La4IrCu2Si3HCl (P3m1)
functional: PBEsol, for its lowest face
surface energy: 0.42 J/m²
work function: 3.49 eV

strontium ruthenium oxide (SrRuO<sub>4</sub>) (I4<sub>1</sub>/a, no. 88)
functional: r²SCAN, for its lowest face
surface energy: 0.44 J/m²
ionisation energy of the face: 5.36 eV